DFT results

At the ωB97M-V/SMD//B3LYP-D4 level, transition state 3 along the aqueous-phase H2SO5 oxidation pathway of the Si-Ge bond in cluster SiH(OH)2-GeH3, representing SiGe (3 further explicit waters, etchant at 1 mol/L, its parts already together, multistep oxidation; at this point: Ge-O forms, Si-Ge breaks, O-O breaks and H transfer) shows a WBI of the Si–Ge bond to the leaving group of 0.69, an intrinsic atomic orbital (IAO) charge on the Si center of 1.33 e and an intrinsic atomic orbital (IAO) charge of the departing germanium of 0.25 e.